Simulation summary

B for Si in plane 2 (site 1, with 1 Ti and 4 Si as neighbours) at a contact of amorphous Ti0.50Si0.50 on Si, sample 11 was studied in HSE06 + spin-orbit coupling, where its segregation energy from the bulk equals -0.69 eV and its shift of the electron barrier equals 0.100 eV.